DFT results

ordered VSi₀.₅Ge₀.₅O₂ (No. 166), superlattice period 1 + 1
functional: DFT-PBEsol
atomic volume: 10.4 A^3/atom

Ba₃SSe₂ (No. 164)
functional: PET-OMAD-S (machine-learned potential)
atomic volume: 34.1 A^3/atom